Calculated properties

| compound | space group | system | method | remark | density of states within about 0.2 eV of the Fermi level [states/eV per atom] |
|---|---|---|---|---|---|
| Ge2 Ir2 Sr1 (1 0 0) surface | I4/mmm, No. 139 | 6.3 Å film | PBEsol | doubtful | 0.518 |
| Ba1 Ga1 Pd2 Sb1 | P4/nmm, No. 129 | - | PBEsol | - | 0.630 |
| Ni2 Sc1 Y1 Zn1 (1 0 0) surface | Imm2, No. 44 | 10.3 Å film | HSE06 | - | 0.460 |
| Hf4 Ru5 Sn1 (1 1 0) surface | P4/mmm, No. 123 | 9.1 Å film | r²SCAN | doubtful | 0.556 |